{"formula": "Cd2Hg2SeTe3", "sg": "R3m", "xc": "PET-OMAD-S (machine-learned potential)", "remark": "without LO-TO splitting", "highest phonon wavenumber at q = 0 (without LO–TO splitting) [1/cm]": 178}
{"formula": "BiBr₂P₂V", "sg": "Pm, monoclinic", "case": "neutral Br vacancy (2-fold site), 24-atom simulation cell", "xc": "PBE+D3(BJ)", "N(E) within ~0.4 eV of EF [states/eV per atom]": 0.436, "spin polarization ratio near the Fermi energy [%]": 36.68, "total magnetic moment per cell [μB]": 1.834, "largest local spin magnetic moment μ_spin [μB]": 0.871}
{"formula": "Laves phase Bi₂Cs", "sg": "Fd-3m, cubic", "xc": "r2SCAN meta-GGA", "remark": "doubtful", "N(E) within ~0.4 eV of EF [states/eV per atom]": 0.334}
{"formula": "AgCu₃Ta₂", "sg": "P3m1, trigonal", "case": "neutral Cu on the Ag site, 24-atom simulation cell", "xc": "GGA-PBEsol", "N(E) within ~0.4 eV of EF [states/eV per atom]": 0.565}
{"formula": "ordered HgS₀.₅Se₀.₅", "sg": "P3m1, trigonal", "case": "(11-20) slab, slab thickness = 4.3 Å", "xc": "GGA-PBEsol", "conduction band minimum below the vacuum level [eV]": 4.08}
{"formula": "ordered In₀.₅Ga₀.₅Se", "sg": "P4/nbm, tetragonal", "xc": "GGA-PBEsol", "crystal density [g/cm3]": 5.808, "average nearest-neighbor distance [angstrom]": 2.670, "lattice constant a [angstrom]": 7.781, "c lattice constant [angstrom]": 6.470, "average distance from In to its 4 nearest neighbors [angstrom]": 2.915, "average distance from Ga to its 4 nearest neighbors [angstrom]": 2.875}
{"formula": "CaO₆SnSrTi", "sg": "Pmmm, orthorhombic", "xc": "GGA-PBEsol", "remark": "doubtful: the cell and its end members may not have kept one structure", "ΔH_mix relative to Sr₂TiSnO₆ (P4/mmm) and Ca₂TiSnO₆ (P4/mmm) [meV per atom]": 0.900}
{"formula": "ThCr2Si2-type As₂BaRh₂", "case": "(101) slab, slab thickness = 7.7 Å", "xc": "GGA-PBEsol", "N(E) within ~0.2 eV of EF [states/eV per atom]": 0.285}
{"formula": "AuGaTe₂", "sg": "P3m1, trigonal", "case": "neutral Te vacancy (next to 1 Au and 3 Ga), pure-element reservoirs, 36-atom supercell", "xc": "GGA-PBE", "remark": "doubtful: it includes the strain energy of another functional's geometry", "formation enthalpy [eV]": 0.43}
{"formula": "AuNi₂TiZn₂", "sg": "P4mm, tetragonal", "xc": "GGA-PBE", "formation energy per atom [eV/atom]": -0.29}
{"formula": "BiO₂ScTe", "sg": "Fmm2, orthorhombic", "case": "neutral Bi on the Te site, biaxial ε∥ = -2%, (110) plane in the ordered lattice's basis, cell size 25 atoms, μi at pure-element values", "xc": "rSCAN", "remark": "doubtful: it includes the strain energy of another functional's geometry", "formation enthalpy [eV]": 1.96}
{"formula": "ordered In₀.₂₅Ga₀.₇₅Se", "case": "2D form", "xc": "r2SCAN meta-GGA", "calculated max. energy gap near EF [eV]": 2.188, "calculated HOMO-LUMO gap [eV]": 2.188}